MoSi2 (I4/mmm), 0.2 at.% excess Mo; RPBE + transition-state theory with r2SCAN vibrations (remark: the same calculation in r2SCAN missed its lab check on diffusion in compounds; a lower path may exist; may not be converged with the cell's size); Arrhenius activation energy at 300 °C of the net-transport (not tracer) diffusivity of whole formula units (along c): 2.92 eV; log10 of the net-transport (not tracer) diffusivity of whole formula units in cm²/s at 100 °C (along c): -42.7; log10 of the net-transport (not tracer) diffusivity of whole formula units in cm²/s at 300 °C (along c): -28.9; log10 of the net-transport (not tracer) diffusivity of whole formula units in cm²/s at 400 °C (along c): -25.1
Al6Re (Cmcm), stoichiometric crystal; PBEsol + transition-state theory with r2SCAN vibrations (remark: the same calculation in r2SCAN missed its lab check on diffusion in compounds; a lower path may exist); Arrhenius activation energy at 300 °C of the net-transport (not tracer) diffusivity of whole formula units (along c): 4.27 eV; log10 of the net-transport (not tracer) diffusivity of whole formula units in cm²/s at 100 °C (along c): -54.8; log10 of the net-transport (not tracer) diffusivity of whole formula units in cm²/s at 300 °C (along c): -34.6; log10 of the net-transport (not tracer) diffusivity of whole formula units in cm²/s at 400 °C (along c): -29.1